First-principles data

Calculations on the reaction Si-O + HCl → Si-Cl + H-O of one molecule with one Si-O bond in amorphous-phase MgSiO₃ (one Si–O site (1.63 Å) chosen for a low transition state, Si attacked and bonded to 4 O, O leaving and bonded to 1 Si and 2 Mg at 113° and 127° to the bond, measured in the product) with r²SCAN+rVV10 (remark: a learned potential made the glass; other bonds change too; the molecule falls apart with no barrier; the attacked bond doesn't fully break) yield a q_Bader(attacked Si) of 3.21 e, a net Bader charge on the departing O of -1.51 e, a Bader charge on the Cl atom of the molecule of -0.81 e and a Bader charge on the transferred H atom of 0.66 e.

Calculations on the reaction Si-O + H2S → Si-SH + H-O of one molecule with one Si-O bond in amorphous SiO2 with one OH group to six Si (modelled as Si36O75H6) (at one 1.61 Å bond picked as typical, with the attacked Si bonded to 4 O, and the leaving O to 2 Si at an angle of 156° to the bond, in the product) with r²SCAN+rVV10 (remark: the glass is a bond-switching model) yield a q_Bader(attacked Si) of 3.12 e, a net Bader charge on the departing O of -1.45 e, a Bader charge on the S atom of the molecule of -0.68 e and a Bader charge on the transferred H atom of 0.65 e.

With r²SCAN+rVV10, we obtain for the reaction Si-C + CH3OH → Si-OCH3 + H-C of one molecule with one Si-C bond in carbon-bridged OSG (SiCOH) with bridging CH₂:O = 1:3 (model Si₃₂C₁₆O₄₈H₃₂) (transition state of attack on Si bonded to 3 O and 1 C, at one 1.86 Å bond chosen for a low-energy TS, the leaving C linked to 2 H and 2 Si with angles of 108°, 111° and 114° to that bond) (remark: the glass is a bond-switching model) a q_Bader(attacked Si) of 3.18 e, a net Bader charge on the departing C of -1.28 e, a Bader charge on the O atom of the molecule of -1.30 e and a Bader charge on the transferred H atom of 0.47 e.

Calculations on the reaction Si-O + H2S → Si-SH + H-O of one molecule with one Si-O bond in amorphous Si₃₆F₈O₆₈ representing fluorosilicate glass (SiOF) with 7 at.% F (at one 1.59 Å bond picked as typical, with the attacked Si bonded to 1 F and 3 O, and the leaving O to 2 Si at an angle of 153° to the bond, before the molecule comes) with r²SCAN+rVV10 (remark: the glass is a bond-switching model) yield a q_Bader(attacked Si) of 3.28 e and a net Bader charge on the departing O of -1.64 e.

With r²SCAN+rVV10, we obtain for the reaction Si-O + CH3OH → Si-OCH3 + H-O of one molecule with one Si-O bond in amorphous-phase Si₂N₂O (at one 1.63 Å bond picked for a low transition state and for a low product, with the attacked Si bonded to 3 O and 1 N, and the leaving O to 2 Si at an angle of 120° to the bond, before the molecule comes) (remark: a learned potential made the glass) a q_Bader(attacked Si) of 3.19 e and a net Bader charge on the departing O of -1.62 e.

With r²SCAN+rVV10, we obtain for the reaction Si-C + CH3OH → Si-OCH3 + H-C of one molecule with one Si-C bond in amorphous SiBCN with 8% H (modelled as Si28B24N54C8H10) (at one 1.93 Å bond picked for a low transition state, with the attacked Si bonded to 3 N and 1 C, and the leaving C to 2 B and 2 Si at angles of 95°, 112° and 129° to the bond, at the transition state) (remark: the glass is a bond-switching model) a q_Bader(attacked Si) of 3.02 e, a net Bader charge on the departing C of -2.45 e, a Bader charge on the O atom of the molecule of -1.39 e and a Bader charge on the transferred H atom of 0.65 e.

Calculations on the reaction Si-O + H2 → Si-H + H-O of one molecule with one Si-O bond in amorphous ZrSiO4 (at one 1.61 Å bond picked for a low transition state, with the attacked Si bonded to 4 O, and the leaving O to 1 Si and 1 Zr at an angle of 126° to the bond, with the molecule beside it, before it reacts) with r²SCAN+rVV10 (remark: a learned potential made the glass) yield a q_Bader(attacked Si) of 3.23 e, a net Bader charge on the departing O of -1.47 e, a Bader effective charge of the attacking H atom from the molecule of -0.01 e and a Bader charge on the transferred H atom of 0.01 e.

Calculations on the reaction Si-C + CH3OH → Si-OCH3 + H-C of one molecule with one Si-C bond in amorphous SiOCN network in which 11% of the atoms are hydrogen (simulation cell Si₄₀O₄₀N₁₈C₁₀H₁₄) (at one 1.86 Å bond picked as typical, with the attacked Si bonded to 2 O, 1 N and 1 C, and the leaving C to 2 H and 2 Si at angles of 109°, 110° and 112° to the bond, at the transition state) with r²SCAN+rVV10 (remark: the glass is a bond-switching model) yield a q_Bader(attacked Si) of 3.16 e, a net Bader charge on the departing C of -1.31 e, a Bader charge on the O atom of the molecule of -1.29 e and a Bader charge on the transferred H atom of 0.32 e.

Calculations on the reaction Si-O + H2 → Si-H + H-O of one molecule with one Si-O bond in amorphous SiOₓ with x = 1.5 (modelled as Si44O66) (at one 1.65 Å bond picked for a low product, with the attacked Si bonded to 2 O and 2 Si, and the leaving O to 2 Si at an angle of 153° to the bond, before the molecule comes) with r²SCAN+rVV10 (remark: the glass is a bond-switching model) yield a q_Bader(attacked Si) of 1.64 e and a net Bader charge on the departing O of -1.64 e.

Calculations on the reaction Si-O + H2 → Si-H + H-O of one molecule with one Si-O bond in densified amorphous SiO2 (at one 1.65 Å bond picked for a low transition state, with the attacked Si bonded to 4 O, and the leaving O to 2 Si at an angle of 123° to the bond, before the molecule comes) with r²SCAN+rVV10 (remark: the glass is a bond-switching model) yield a q_Bader(attacked Si) of 3.26 e and a net Bader charge on the departing O of -1.62 e.

With r²SCAN+rVV10, we obtain for the reaction Si-Si + HCl → Si-Cl + H-Si of one molecule with one Si-Si bond in amorphous SiO_x network with stoichiometry x = 1.75 (represented by Si₄₀O₇₀) (molecule next to the bond, unreacted, typical Si–Si bond of 2.34 Å (attacked Si: 3 O, 1 Si, leaving Si: 3 O, 1 Si at 102°, 115°, 120° to the bond)) (remark: the glass is a bond-switching model) a q_Bader(attacked Si) of 2.55 e, a net Bader charge on the departing Si of 2.35 e, a Bader charge on the Cl atom of the molecule of -0.31 e and a Bader charge on the transferred H atom of 0.31 e.

With r²SCAN+rVV10, we obtain for the reaction Si-O + HBr → Si-Br + H-O of one molecule with one Si-O bond in amorphous-phase La₂Si₂O₇ (at one 1.68 Å bond picked for a low transition state, with the attacked Si bonded to 4 O, and the leaving O to 2 Si and 1 La at angles of 115° and 122° to the bond, before the molecule comes) (remark: a learned potential made the glass) a q_Bader(attacked Si) of 3.21 e and a net Bader charge on the departing O of -1.65 e.